When the band of the antisymmetric deformation of CH3 bonded to N (4 modes per cell) at the reacting site after the step N-H* + SiMe2(NMe2)2 → N-SiMe2(NMe2)* + HNMe2 on β-Si3N4(0001) with 6.0 NH2 and 6.0 NH per nm² (1.5 nm² cell) is calculated with rev-vdW-DF2 (remark: not checked against measurements; the product may have lower forms), the infrared intensity (per cell, field normal to the surface) is 18 km/mol.

We ran rev-vdW-DF2 on SiF2* → SiF* + F* on the Si-terminated C54-TiSi2(111) surface (remark: not checked against measurements) and found that its reaction energy (each species adsorbed separately) is 0.42 eV.

We ran LAK on r²SCAN geometries on an O atom (bonded to 1 In, 1 Ga and 1 Zn; 2.86 Å from the defect) at interstitial H (charge -1; as H on metal; nearest metals Zn at 1.8 Å, In at 1.9 Å, Ga at 2.6 Å, Zn at 2.7 Å and Ga at 3.4 Å) in amorphous InGaZnO4 of low density (5.53 g/cm³) (remark: such values missed their lab check; a learned potential made the glass; usually not the lowest form at this charge) and found that its quadrupole coupling C_Q of ¹⁷O is 4.86 MHz.

When the reaction C5H9O2* → C5H9O* + O* at a full inhibitor layer of pivalic acid (bound by tBuCOOH → C5H9O2* + ½ H2; 3.8 per nm²) on clean Ru(0001) (1.57 nm² surface unit cell) is calculated with transition-state theory on rev-vdW-DF2//r²SCAN+rVV10 (remark: r2SCAN+rVV10 missed its lab check on layers' densities and losses; faster ways of decomposing weren't searched; the loss may only thin the layer; the product can fall back, so it assumes a further step that takes 1 s; the products may lie far above their lowest places), the log10 of the net rate per site in s⁻¹, ignoring competing reactions (150 °C) is -5.2, the log10 of the net rate per site in s⁻¹, ignoring competing reactions (250 °C) is -4.2, the log10 of the net rate per site in s⁻¹, ignoring competing reactions (350 °C) is -3.5 and the log10 of the net rate per site in s⁻¹, ignoring competing reactions (450 °C) is -3.1.